Crystal; System; Method; Remark; Result
isolated neutral O–Sr diatomic system; pair energy minus the sum of the isolated-atom energies, lowest state found; scalar-relativistic Hartree-Fock; not checked against measurements; "pair potential V(r) at r = 0.15 Å 10083.0 eV; pair potential V(r) at r = 0.2 Å 5891.7 eV; pair potential V(r) at r = 0.25 Å 3787.2 eV; pair potential V(r) at r = 0.3 Å 2502.1 eV; pair potential V(r) at r = 0.35 Å 1706.9 eV; pair potential V(r) at r = 0.4 Å 1202.3 eV"
isolated neutral B–Pt diatomic system; pair energy minus the sum of the isolated-atom energies, lowest state found; scalar-relativistic ωB97M-V; not checked against measurements; "pair potential V(r) at r = 0.5 Å 613.4 eV; pair potential V(r) at r = 0.6 Å 345.5 eV; pair potential V(r) at r = 0.7 Å 201.2 eV"
isolated neutral Ne–Cu diatomic system; pair energy minus the sum of the isolated-atom energies, lowest state found; scalar-relativistic LDA; not checked against measurements; "pair potential V(r) at r = 0.45 Å 768.3 eV; pair potential V(r) at r = 0.5 Å 556.3 eV; pair potential V(r) at r = 0.6 Å 311.7 eV; pair potential V(r) at r = 0.7 Å 186.6 eV; pair potential V(r) at r = 0.8 Å 115.2 eV; pair potential V(r) at r = 0.9 Å 70.04 eV"
isolated neutral Fe–Rb diatomic system; pair energy minus the sum of the isolated-atom energies, lowest state found; scalar-relativistic MP2; "not checked against measurements; less sure, as one determinant describes the pair poorly; far from CCSD(T), as second order isn't enough"; "pair potential V(r) at r = 1.5 Å 11.19 eV; pair potential V(r) at r = 1.6 Å 7.061 eV"
an isolated pair of neutral Al and Hg atoms; lowest electronic state found, relative to the separate atoms; scalar-relativistic r2SCAN; not checked against measurements; "pair potential V(r) at r = 0.25 Å 9759.1 eV; pair potential V(r) at r = 0.3 Å 6261.3 eV; pair potential V(r) at r = 0.35 Å 4223.3 eV; pair potential V(r) at r = 0.4 Å 2951.1 eV; pair potential V(r) at r = 0.45 Å 2107.2 eV; pair potential V(r) at r = 0.5 Å 1530.8 eV"
isolated neutral Rb–Ag diatomic system; pair energy minus the sum of the isolated-atom energies, lowest state found; scalar-relativistic PBE0; not checked against measurements; "pair potential V(r) at r = 2.2 Å 0.653 eV; pair potential V(r) at r = 2.4 Å -0.397 eV; pair potential V(r) at r = 2.6 Å -0.962 eV"
isolated neutral Na–Rb diatomic system; pair energy minus the sum of the isolated-atom energies, lowest state found; scalar-relativistic CCSD(T); not checked against measurements; "pair potential V(r) at r = 1.8 Å 4.989 eV; pair potential V(r) at r = 2 Å 2.540 eV; pair potential V(r) at r = 2.2 Å 1.283 eV; pair potential V(r) at r = 2.4 Å 0.573 eV; pair potential V(r) at r = 2.6 Å 0.125 eV; pair potential V(r) at r = 2.8 Å -0.175 eV"
an isolated pair of neutral Li and Na atoms; lowest electronic state found, relative to the separate atoms; scalar-relativistic r2SCAN; not checked against measurements; "pair potential V(r) at r = 0.25 Å 533.6 eV; pair potential V(r) at r = 0.3 Å 368.1 eV; pair potential V(r) at r = 0.35 Å 270.0 eV; pair potential V(r) at r = 0.4 Å 208.3 eV; pair potential V(r) at r = 0.45 Å 164.5 eV; pair potential V(r) at r = 0.5 Å 129.5 eV"
isolated neutral Ge–Pb diatomic system; pair energy minus the sum of the isolated-atom energies, lowest state found; scalar-relativistic ωB97M-V; not checked against measurements; "pair potential V(r) at r = 0.8 Å 579.8 eV; pair potential V(r) at r = 0.9 Å 355.5 eV; pair potential V(r) at r = 1 Å 219.2 eV"
isolated neutral Cu–Rb diatomic system; pair energy minus the sum of the isolated-atom energies, lowest state found; scalar-relativistic MP2; not checked against measurements; "pair potential V(r) at r = 1.4 Å 18.13 eV; pair potential V(r) at r = 1.5 Å 11.45 eV; pair potential V(r) at r = 1.6 Å 7.192 eV; pair potential V(r) at r = 1.8 Å 2.712 eV; pair potential V(r) at r = 2 Å 0.730 eV; pair potential V(r) at r = 2.2 Å -0.296 eV"
isolated neutral C–Ru diatomic system; pair energy minus the sum of the isolated-atom energies, lowest state found; scalar-relativistic Hartree-Fock; not checked against measurements; "pair potential V(r) at r = 1 Å 29.22 eV; pair potential V(r) at r = 1.1 Å 14.85 eV; pair potential V(r) at r = 1.2 Å 6.695 eV; pair potential V(r) at r = 1.3 Å 2.248 eV; pair potential V(r) at r = 1.4 Å 0.006 eV"
isolated neutral B–Ti diatomic system; pair energy minus the sum of the isolated-atom energies, lowest state found; scalar-relativistic ωB97M-V; not checked against measurements; "pair potential V(r) at r = 0.35 Å 725.0 eV; pair potential V(r) at r = 0.4 Å 520.0 eV; pair potential V(r) at r = 0.45 Å 385.9 eV; pair potential V(r) at r = 0.5 Å 293.4 eV; pair potential V(r) at r = 0.6 Å 173.0 eV; pair potential V(r) at r = 0.7 Å 99.72 eV"
isolated neutral P–Xe diatomic system; pair energy minus the sum of the isolated-atom energies, lowest state found; scalar-relativistic LDA; not checked against measurements; "pair potential V(r) at r = 1.2 Å 74.55 eV; pair potential V(r) at r = 1.3 Å 51.37 eV; pair potential V(r) at r = 1.4 Å 34.96 eV; pair potential V(r) at r = 1.5 Å 23.55 eV; pair potential V(r) at r = 1.6 Å 15.72 eV; pair potential V(r) at r = 1.8 Å 6.867 eV"
isolated neutral Na–As diatomic system; pair energy minus the sum of the isolated-atom energies, lowest state found; scalar-relativistic MP2; not checked against measurements; "pair potential V(r) at r = 1.1 Å 38.27 eV; pair potential V(r) at r = 1.2 Å 25.91 eV; pair potential V(r) at r = 1.3 Å 18.08 eV; pair potential V(r) at r = 1.4 Å 12.93 eV; pair potential V(r) at r = 1.5 Å 9.404 eV; pair potential V(r) at r = 1.6 Å 6.936 eV"
an isolated pair of neutral N and Si atoms; lowest electronic state found, relative to the separate atoms; scalar-relativistic PBE0; not checked against measurements; "pair potential V(r) at r = 0.1 Å 7482.2 eV; pair potential V(r) at r = 0.125 Å 5256.1 eV; pair potential V(r) at r = 0.2 Å 2358.1 eV; pair potential V(r) at r = 0.25 Å 1539.9 eV; pair potential V(r) at r = 0.3 Å 1038.6 eV; pair potential V(r) at r = 0.35 Å 716.7 eV"
isolated neutral Fe–Bi diatomic system; pair energy minus the sum of the isolated-atom energies, lowest state found; scalar-relativistic MP2; "not checked against measurements; lacks spin-orbit coupling, which matters here"; "pair potential V(r) at r = 1 Å 196.5 eV; pair potential V(r) at r = 1.1 Å 127.5 eV; pair potential V(r) at r = 1.2 Å 81.84 eV; pair potential V(r) at r = 1.3 Å 52.86 eV; pair potential V(r) at r = 1.4 Å 32.82 eV; pair potential V(r) at r = 1.6 Å 14.72 eV"